DFT results

compound & space group & functional & bulk elastic modulus [GPa] \\
\hline
Sr3Y2Ge3O12 garnet & - & DFT-r2SCAN & 113 \\
Zr3GeC2 & P63/mmc, No. 194 & DFT-r2SCAN & 172 \\